With LAK on r2SCAN geometries, we obtain for an In atom (neighbours O at 2.08, 2.14, 2.21, 2.26 and 2.28 Å; H at 1.89 Å; nearest metal Zn at 3.02 Å; 1.89 Å from the defect) at an O vacancy holding two H (charge 0; as two H on metals; the missing O was bonded to 3 In and 1 Zn; nearest metals Zn at 1.9 Å, In at 2.2 Å, In at 2.2 Å, In at 2.3 Å and Zn at 3.0 Å) in non-crystalline InGaZnO4 (remark: such values missed their lab check, which had only other elements; a learned potential made the glass) a ¹¹⁵In nuclear quadrupole coupling constant (C_Q) of 216 MHz and a quadrupolar asymmetry of 0.08.

With r2SCAN+rVV10//rev-vdW-DF2, we obtain for CoCp(CO)2 adsorbed on Co/Si-terminated CoSi2(110) (remark: the same calculation in rev-vdW-DF2 missed its lab check) an E_ad (negative = bound) of -2.11 eV and an energy of formation from Co(s), CH4(g), H2O(g) and H2(g) of 9.11 eV.

Calculations on the reaction Mo((CH3)3CN)Cl* → Mo((CH3)3CN)* + Cl* on Mo(110) with harmonic transition-state theory on optB88-vdW//rev-vdW-DF2 (remark: the same calculation in rev-vdW-DF2 missed its lab check on barriers; a bond is so stretched that an adsorbate may be little more than its pieces; a ligand is bound by another atom than usual) yield a 300 °C reverse rate constant per site at unit coverages, log10(k/s⁻¹) of 7.6.

Calculations on the aqueous cleavage of the Si-N bond of Si(NH2)(OH)2-NHSiH3 (a cluster model of silicon nitride) by HF2⁻ (3 further explicit waters, etchant at 1 mol/L, associative path) with PBE0-D3(BJ)/SMD//B3LYP-D4 (remark: this method missed its lab check) yield a ΔG_RC relative to isolated reactants (T = 25 °C) of 0.2 kJ/mol, a Gibbs free energy of the first transition state (Si-F bond formation) relative to the separated reactants at 25 °C of 34.1 kJ/mol, a G(first intermediate, adduct) − G(separated reactants) at 25 °C of -27.0 kJ/mol, a Gibbs energy ΔG of the 2nd intermediate (addition complex) relative to the infinitely separated reactants at 25 °C of 26.6 kJ/mol, a relative free energy ΔG of the adduct INT3 at 25 °C with the separated reactants as reference of 8.9 kJ/mol and a ΔG(TS4) vs. separated reactants (Si–N cleavage, 25 °C) of 20.3 kJ/mol.